crystal  space group  functional  remark  energy relative to the composition-weighted average of Sr2HfTiO6 and Pb2HfTiO6 in their I4/m forms [meV per atom]
SrPbHfTiO6  I-4  DFT (PBE)  doubtful: the cell and its end members may not have kept one structure  -1.144